Within HSE06-D3(BJ)//r2SCAN+rVV10, the reaction GeH4(g) → GeH3* + H* (dissociative adsorption; GeH3 goes to the Ga atom and H to the As atom) at two bonded surface atoms (bare Ga and bare As) on clean (110) surface of GaAs (1.35 nm² cell) (remark: not checked against measurements) is found to have a pre-reaction adsorption energy, negative when bound of -0.48 eV, a reaction energy ΔE, separated reactants → product of -0.20 eV and a reaction energy ΔE, separated reactants → product, at the most favorable site found of -0.91 eV.
Within r2SCAN+rVV10, initially bare InP(110), after adsorbing 4.1 N per nm² (1.47 nm² cell) (remark: a rebuilt layer, which a real surface needn't reach; from a provisional projection) is found to have an average In-P back-bond ICOHP before surface modification (bonds that stay intact, surface In that receives 1 added N) of -4.45 eV and a mean ICOHP of the intact In–P back bonds after modification, for surface In bonded to 1 added N of -4.31 eV.
Within HSE06 (relaxed in HSE06), one Cl atom replacing one O atom in amorphous In-Ga-Zn oxide (In:Ga:Zn atomic ratio 2:3:1) (at an O site originally bonded to Ga at 1.84 Å, Ga at 1.85 Å, In at 2.16 Å) (remark: a learned potential made the glass; not checked against measurements; one site in one model) is found to have a Fermi level, counted upwards from the conduction band minimum, at which the ion takes two electrons and parts into a neutral O vacancy and a distant ion (charge +1) of -0.08 eV.
Within rev-vdW-DF2, the Hf_Mo defect 5.2 Å below the Mo(111) surface (remark: this method missed its lab check on pure metals) is found to have a Hf_Mo defect formation energy with chemical potentials from solid Hf and solid Mo of -0.16 eV.
The reaction Si-CH3 + HBr → Si-Br + CH4 of one molecule with one Si-CH3 bond in methylated silica glass (SiCOH) with three Si atoms per methyl group (simulation cell Si30C10O55H30) (at one 1.84 Å bond picked for a low product, with the attacked Si bonded to 3 O and 1 C, and the leaving C to 3 H and 1 Si at angles of 111°, 111° and 111° to the bond, at the transition state) was studied in r2SCAN+rVV10 (remark: the glass is a bond-switching model), where its Bader charge on the attacked Si atom equals 3.16 e, its Bader charge on the leaving C atom equals -0.29 e, its partial charge (Bader) on the molecule's Br equals -0.68 e and its Bader charge on the transferred H atom equals -0.07 e.
P_i migration in trigonal Ta2N (tantalum heminitride) in P-31m (at rest P takes a site of N and pushes that atom out, at the highest saddle for diffusion within the (001) plane, P next to 6 Ta and 2 N, host Ta displaced off the lattice sites) was studied in r²SCAN, where its lower local-mode energy ħω_⊥ of phosphorus transverse to the path (frozen host) equals 39 meV and its energy ħω of the higher of the two P modes transverse to the diffusion path (frozen lattice) equals 81 meV.
The magnesium–vacancy complex (Mg_Si–V_O) in quartz (silicon dioxide) in P3221 (net spin 1 μB at charge -1 and 0 μB at charge -2, in a metastable form at charge -2) was studied in HSE06 (remark: such values missed their lab check), where its photoluminescence linewidth at 0 K for recombination of a valence-band hole with the defect in charge state -2 equals 0.68 eV.
near-interface Al_Si in SiO2/4H-SiC (polar faces) (1.3 Å into the amorphous SiO2 from interface 2, the C face, (000-1), of 4H-SiC against SiO2, at a site bonded to 1 C + 3 O) was studied in HSE06 (remark: one site in one model; this method missed its lab check), where its trap energy ET − EV for the +1/0 transition, with EV of 4H-SiC equals 0.11 eV, its EC − ε(+1/0) of 4H-SiC equals 3.02 eV, its ε(+1/0) − E_VBM, a-SiO2 equals 2.41 eV, its CTL (+1/0) depth below the a-SiO2 CBM equals 5.06 eV, its trap energy ET − EV for the 0/-1 transition, with EV of 4H-SiC equals 0.36 eV and its EC − ε(0/-1) of 4H-SiC equals 2.78 eV.
Within PBEsol + non-self-consistent spin-orbit coupling on rescaled r2SCAN geometries, cubic Nb3Al (triniobium aluminide) in Pm-3n (remark: not checked against measurements) is found to have a ballistic conductance per cross-sectional area of the bulk crystal for [010] transport at 300 K of 0.904 ×10¹⁵ S/m².
The etch step (*GeH)(*Si)2Si(OH) + H2O(g) → (*Si)2Si(OH)2 + *GeH2 (H2O breaking the Si-Ge dimer bond) on Si0.5Ge0.5(100), OH-terminated Si and H-terminated Ge in each dimer, on alternate sides of the row (at a site where one Si atom starts bonded to O at 1.66, Si at 2.35, Si at 2.37, Ge at 2.47 Å, 1.22 nm² cell) was studied in r2SCAN+rVV10 (remark: this method missed its lab check on barriers; one random arrangement of the alloy), where its intrinsic activation energy (relative to the adsorbed reactant) equals 1.30 eV, its energy of the transition state relative to the isolated reactants equals 0.66 eV and its reverse activation energy equals 1.74 eV.
Within LAK on r2SCAN geometries, an O atom (bonded to 1 In, 2 Ga and 1 Zn; 2.34 Å from the defect) at an O vacancy holding one H (charge -1; as H on metal; the missing O was bonded to 1 In, 2 Ga and 1 Zn; nearest metals Ga at 1.8 Å, Ga at 2.2 Å, In at 2.5 Å, Ga at 3.0 Å and Zn at 3.2 Å) in amorphous In-Ga-Zn oxide (In:Ga:Zn = 3:2:1) (remark: such values missed their lab check; a learned potential made the glass; it may ionize in a larger cell; metals trap two of the electrons, and in HSE06 such forms are almost never as stable as charge +1; includes a lasting rearrangement of the glass; the sign means little, as η is near 1) is found to have a C_Q (e²qQ/h) of ¹⁷O of -3.06 MHz.
The band of the antisymmetric C-H stretch of CH3 bonded to C (mixed with the symmetric C-H stretch of CH2 bonded to C and Ir; 2 modes per cell) at the reacting site before the step Et* + H* → C2H6 (earlier: C2H6 dissociates at a bond to H) on Ir(111) with no preadsorbed species (1.0 nm² cell) was studied in PBEsol, where its avg. bond length (stretching bonds) equals 1.112 angstrom.
Within r²SCAN, an O atom (bonded to 2 In and 1 Ga; 2.61 Å from the defect) at an O vacancy holding one H (charge -1; as H on metal; the missing O was bonded to 1 In and 2 Ga; nearest metals Ga at 1.6 Å, In at 1.7 Å, Ga at 2.2 Å, Ga at 3.3 Å and In at 3.4 Å) in amorphous In-Ga-O with In:Ga = 1:5 (remark: not checked against measurements; a learned potential made the glass; metals trap two of the electrons, and in HSE06 such forms are almost never as stable as charge +1; includes a lasting rearrangement of the glass; without the cell's charged background, about 0.2 eV higher per unit of positive charge; with the core hole its sign may differ) is found to have an O 1s binding energy shift in the initial-state approximation, relative to the O mean in the pristine film of -0.35 eV and an initial-state O 1s core-level binding energy shift relative to the same atom in the defect-free structure of -0.32 eV.
Within rev-vdW-DF2, an ordered monolayer of the alkene C8H3F5 (Si-H* + R-CH=CH2 → Si-CH2CH2R*, R = pentafluorophenyl) on (111)-oriented silicon passivated with one hydrogen atom on each topmost atom (2.61 molecules per nm², 1 per cell) (remark: this kind of calculation missed its lab check) is found to have a coating thickness t (highest atom of the surface before coating to highest atom of the monolayer, H ignored) of 8.2 angstrom.
the aqueous cleavage of the Si-O bond of Si(OH)2-O in the ring Si(OH)2O(SiH2O) (a cluster model of strained SiO2) by HF2⁻ with NH4⁺ (3 further explicit waters, etchant at 1 mol/L, its parts already together, associative path) was studied in ωB97M-V/SMD//B3LYP-D4 (remark: this method missed its lab check), where its effective activation Gibbs energy at 25 °C (maximum rise above the lowest preceding minimum, reactants included) equals 23.0 kJ/mol and its log10 of the reaction rate per bond in 1/s from the Eyring equation at 25 °C with the preassociated etchant complex at 1 M equals 8.8.
Within r2SCAN+rVV10//rev-vdW-DF2, the TiSi2(131) surface step SiH2Br2(ad) → SiH2Br(ad) + Br(ad) (Strukturbericht C54, Si/Ti-terminated, cell edges a < b < c) (remark: the same calculation in rev-vdW-DF2 missed its lab check; an adsorbate has partly split; it probably has a faster way to split) is found to have an activation energy from the adsorbed reactant of 0.06 eV.
Within B3LYP-D4/C-PCM, the first transition state in the aqueous oxidation of the Ge-Ge bond of GeH(OH)2-GeH3 (a cluster model of germanium) by H2SO5 (3 further explicit waters, etchant at 1 mol/L, its parts already together, multistep oxidation; at this point: Ge-O forms) is found to have a r(Ge–Ge_leaving) of 2.439 angstrom, a modulus of the imaginary frequency ωi of 39 cm-1, a Ge-O distance (forming bond) of 3.165 angstrom and an angle of the bond being formed to the leaving-group bond of 69 degrees.
Within r²SCAN, self-trapped holes (a peroxide at charge +2) in amorphous Ga-Zn oxide (Ga:Zn = 1:1) (on atoms within a few Å of an O site at the top of the valence band, originally bonded to Ga at 1.85 Å, Zn at 1.92 Å, Zn at 2.04 Å) (remark: a learned potential made the glass; not checked against measurements, and a related check on crystals missed; a single hole may be bound too weakly; one site in one model; a lower form of another sort isn't counted; the holes would rather be in the valence band) is found to have an effective correlation energy U of -0.28 eV.
Within PBEsol, substitutional phosphorus on the aluminum site in cubic AlSb (aluminium antimonide) in F-43m (charge +1, 1 unpaired electron) (remark: its small supercell probably lowers the symmetry; from a small supercell, whose images affect the defect strongly) is found to have an on-site force constant of P along the softest direction of 7.1 eV/Å², an intermediate principal on-site spring constant k_mid of phosphorus of 7.2 eV/Å² and an on-site force constant of P along the stiffest direction of 7.3 eV/Å².
A Zr atom (bonded to 3 N, H and 2 C, and to W of the surface) of intact adsorbed ZrCp(NMe2)3 on bare (110)-oriented tungsten surface (coverage 0.88 per nm²) was studied in r2SCAN on r2SCAN+rVV10 geometries (remark: partly dissociated, with a bond stretched by over 18%), where its Bader charge on Zr in the ground state equals 2.13 e, its Bader charge on core-ionised Zr, counting the hole's positive charge equals 1.81 e and its Bader electron gain ΔN of the adsorbate in response to core ionization (overestimates the transferred charge) equals 1.09.
Within HSE06 ΔSCF on r2SCAN+rVV10 geometries, a C atom (in C7H11NZr; bonded to H, 2 C and Zr; one of 5 alike) of the adsorbed product of the step O-H* + O-Zr(C5H5)(NMe2)2* → (O)2Zr(C5H5)(NMe2)* + HNMe2 (earlier: ZrCp(NMe2)3 binds at O-H and loses NMe2 as HNMe2) on hydroxylated (-111) face of monoclinic-phase ZrO2 bearing 4.5 bridging OH groups per square nanometer (coverage 0.75 per nm²) (remark: its lab check passed, but had no case like this; the product may have lower forms) is found to have a C 1s core-level binding energy (CLBE, from the surface's pre-adsorption vacuum level, aligned to one measured peak) of 289.12 eV.
Within rev-vdW-DF2, the elementary step Ru(CH2CHCHCH2)(CO)3* + O* ⟶ Ru(CH2CHCHCH2)(CO)2* + CO2* on O-precovered Ru(0001) at 10.1 O per nm² (1.59 nm² cell) (remark: this method missed its lab check on clean surfaces' barriers; a ligand is bound by another atom than usual; the barrier may be too high, as the path starts above the reactants' lowest state; the barrier may be too low, as DFT didn't follow the whole path; a lower path may have been missed) is found to have a transition-state energy relative to the separately adsorbed reactants of 1.97 eV.
Within HSE06, the boron–sulfur complex (B_C–S_C) in 4H-carborundum (4H polytype, charge 0, spin 1/2, on the hexagonal site of C and the quasi-cubic site of C, about C1 symmetry, nucleus: C with 4 Si at 1.88 to 1.89 Å, 3.56 Å from the atom with the most spin) (remark: probably depends on the cell's size) is found to have a principal ¹³C hyperfine coupling constant of smallest magnitude of 27.4 MHz, a middle principal component of the carbon-13 HFC tensor (ordered by magnitude) of 27.6 MHz, an A(¹³C) principal value (largest in magnitude) of 28.0 MHz and a part of the ¹³C hyperfine constant a_iso due to core-electron spin polarization of 0.89 MHz.
Within HSE06, O vacancy with added H near the amorphous HfO2/amorphous Al2O3 interface (5.5 Å into the amorphous HfO2 from interface 1) (remark: one site in one model; includes a wider rearrangement of the stack; not checked against measurements) is found to have a binding energy of H relative to a free H atom (positive if bound), charge state +1 before and after binding of 3.64 eV and an Eb(H) at EF = EC of a-HfO2 (vs. free H atom, Eb > 0 means bound) of 2.24 eV.